[r²SCAN+rVV10] Sn2Al2CuP5 in C2: ρ = 3.93 g/cc, signed distance to the hull of all other phases (positive above) = 6 meV per atom, cohesive energy (E_coh) = 3.99 eV/atom